Calculated properties

## ScVO2(SeO3)2 in P21/c, no. 14, chromium substituting for scandium (Cr_Sc), in the growth that favours it most
r²SCAN with HSE06 band edges results
energy of defect formation with the Fermi level at the gap centre: 0.75 eV

## CaSc2TiO6 in R3, F on O's site, site 9b at 0.08 0.71 0.28
r²SCAN with HSE06 band edges results
remark: further charges may be stable
E(0/+) - E_VBM: 4.08 eV
E_CBM - E(0/+): 1.13 eV

## Mg2ScTaO6 in R3, no. 146, (11-20) surface plane, top layer O, then 2 O and, on the other side, top layer O, then O and O
r2SCAN results
surface energy γ̄ (mean of top and bottom surfaces): 1.63 J/m^2
position of filled surface states above the valence band edge: 0.58 eV
average of the principal surface stresses (mean of both faces, tension positive): 1.0 N/m

## baddeleyite (ZrO2), yttrium substituting for zirconium complexed with nitrogen substituting for oxygen (Y_Zr–N_O)
HSE06 results
defect magnetic moment μ in the q = +4 state: 0 μ_B
defect magnetic moment μ in the q = +3 state: 1 μ_B
defect magnetic moment μ in the q = +1 state: 1 μ_B
defect magnetic moment μ in the q = -2 state: 0 μ_B

## quadruple perovskite SrCu3Ru4O12, (110) surface plane, top layer a half-occupied layer of O, then 2 O and O and, on the other side, top layer a half-occupied layer of O, then Cu2Ru2O2
r2SCAN results
surface energy γ̄ (mean of top and bottom surfaces): 1.60 J/m^2
average of the principal surface stresses (mean of both faces, tension positive): 1.2 N/m

## BN in F-43m, no. 216, boron vacancy defect complexed with magnesium substituting for boron (Vac_B–Mg_B)
HSE06 results
remark: Mg_B–v_B(-4) may not be converged; Mg_B–v_B can rearrange into a lower defect; shallow levels aren't counted
lowest stable charge state: -4 e

## HgZn2S3 in Fdd2, no. 43, hydrogen in an interstitial position (H_i)
HSE06 results
E(0/+) - E_VBM: 2.09 eV
E_CBM - E(0/+): 0.02 eV

## sulvanite-type Cu3TaTe4, Dy on Cu's site
r²SCAN+rVV10 with HSE06 band edges results
ZPL energy for hole capture by the 0 charge state: 1.19 eV
Franck–Condon shift for hole capture at charge 0: 0.06 eV
emission peak energy for radiative hole capture in charge state 0: 1.13 eV
photoluminescence linewidth at 300 K for recombination of a valence-band hole with the defect in charge state 0: 0.13 eV

## Ag2GeO3 in P212121, no. 19, hydrogen in an interstitial position (H_i)
r²SCAN with HSE06 band edges results
E(0/+) - E_VBM: 1.23 eV
E_CBM - E(0/+): 0.08 eV

## Sr2Ca(BO3)2 in R-3m, Be on B's site
r²SCAN with HSE06 band edges results
remark: further charges may be stable; The perfect crystal gains by a distortion that a defect or a carrier set off in another calculation, so it is probably unstable at 0 K, and these numbers are for the undistorted form
0–0 transition energy for electron capture starting from charge state 0: 3.92 eV
reorganization energy for electron capture by the q = 0 defect: 1.54 eV
average vibrational quantum for electron capture by a centre of charge 0: 66 meV
lower bound on the HR factor for electron capture at charge 0: 23.5
classical CC-diagram barrier to nonradiative electron trapping by a defect of charge 0: 0.91 eV
emission peak energy for radiative electron capture in charge state 0: 2.37 eV

## CuAlSeS in I212121, no. 24, neutral selenium vacancy defect (Vac_Se), Se-rich
r2SCAN results
defect formation enthalpy ΔHf: 3.37 eV

## alpha-GaN, gallium vacancy defect (Vac_Ga)
HSE06 results
remark: shallow levels aren't counted
highest stable charge state: 1 e
lowest stable charge state: -3 e